Calculated properties

Task: estimate the r2SCAN+rVV10 result for initially bare Cu(111), after adsorbing 1.5 F per nm² (0.66 nm² cell) (remark: from a provisional projection).
Answer: ICOHP averaged over the bonds from added F in a face-centred cubic (fcc) hollow to its 3 Cu neighbours -1.06 eV and average F-Cu bond order (ICOBI) for added F at an fcc hollow site bonded to 3 Cu 0.11